DFT results

compound, space group, case, theory, result
BaMgAl, "I4/mmm, #139", -2% strain applied along the [110] axis, TM, average DOS within approximately ±0.2 eV of the Fermi level 0.680 states/eV per atom; ΔE vs. the undeformed cell 1.884 meV per atom; longitudinal stress in uniaxial tension (+) or compression (−) -0.999 GPa
gadolinium disilicate (Gd₂Si₂O₇), "C2/m, #12", biaxially strained by +1.5% in the (100) plane, rigid-ion Morse (force field), ΔE vs. the undeformed cell 3.691 meV per atom; half-trace of the in-plane stress tensor (compression negative) 2.856 GPa